GGA-PBEsol run on monoclinic Y2GeSiO7 [Cm, monoclinic], uniaxial strain ∥ [001]: +1% finished: energy relative to the unstrained structure = 0.403 meV per atom, uniaxial stress σ (positive in tension) = 1.113 GPa
PET-OMat-S (machine-learned potential) run on In4GaAlN6 [P3m1], -1% uniaxial strain along [11-20] finished: energy relative to the unstrained structure = 0.788 meV per atom, uniaxial stress σ (positive in tension) = -1.787 GPa
MACE-MPA-0 (machine-learned potential) run on hexagonal LiPt2Sn [P63/mmc, hexagonal], biaxially strained by -0.75% in the (0001) plane finished: energy relative to the unstrained structure = 1.246 meV per atom, mean in-plane normal stress in the tension-positive convention = -1.463 GPa
PET-MAD-S 1.6 (machine-learned potential) run on orthorhombic PtPdSi2 [Pmn21, orthorhombic], uniaxial ε_[100] = -3%, ε⊥ = 0 finished: energy relative to the unstrained structure = 9.151 meV per atom, uniaxial stress σ (positive in tension) = -6.697 GPa
EAM (force field) run on tetragonal CoNi [P4/mmm, tetragonal], biaxially strained by +1.5% in the (001) plane finished: energy relative to the unstrained structure = 4.446 meV per atom, mean in-plane normal stress in the tension-positive convention = 4.086 GPa
GGA-PBE run on Cs3KRb2Cl3Br3 [Cmm2], +3.6% biaxial strain in the (010) plane finished: energy relative to the unstrained structure = 5.920 meV per atom, mean in-plane normal stress in the tension-positive convention = 0.701 GPa
GGA-PBEsol run on tetragonal LiAlH4 (lithium aluminum hydride) [I41/a, tetragonal], uniaxial strain ∥ [001]: +1% finished: energy relative to the unstrained structure = 0.071 meV per atom, uniaxial stress σ (positive in tension) = 0.541 GPa
GFN1-xTB (tight binding) run on rhombohedral InGa4P3As2 [R3m, rhombohedral], uniaxial strain ∥ [0001]: +1% finished: energy relative to the unstrained structure = 0.803 meV per atom, uniaxial stress σ (positive in tension) = 1.085 GPa